{"formula": "Hf3Sc", "sg": "Pm-3m", "xc": "r2SCAN", "formation energy [eV/atom]": 0.11}
{"formula": "As3SbSn2Zn2", "sg": "C2", "xc": "r2SCAN+rVV10", "formation energy [eV/atom]": -0.19}
{"formula": "In3O6Pb", "sg": "R-3", "xc": "r2SCAN", "formation energy [eV/atom]": -1.55}
{"formula": "Cl4MgSr", "sg": "I4_1/a", "xc": "r2SCAN+rVV10", "formation energy [eV/atom]": -2.55}